Formula & Symmetry & Case & Theory & Result \\
\hline
TaCr$_{3}$CN$_{3}$ & P3m1, #156 & uniaxial strain ε = +0.8% along [0001] & PBEsol & density of states within about 0.2 eV of the Fermi level 0.413 states/eV per atom; energy relative to the unstrained cell 1.230 meV/atom; uniaxial stress, positive in tension 5.704 GPa \\
BiRu$_{3}$Hf$_{3}$AsP & P$\bar{6}$, #174 & external pressure of 2.5 GPa & RPBE & density of states within about 0.2 eV of the Fermi level 0.443 states/eV per atom \\
NiCo$_{3}$Fe$_{4}$ & P4/mmm, #123 & uniaxial strain ε = +0.5% along [110] & WC & density of states within about 0.2 eV of the Fermi level 1.061 states/eV per atom; spin polarisation near the Fermi level -71.75 %; largest spin moment on one atom 2.782 μB \\
BiHgCdCl & P3m1, #156 & external pressure of 0.5 GPa & PBE & density of states within about 0.2 eV of the Fermi level 0.258 states/eV per atom \\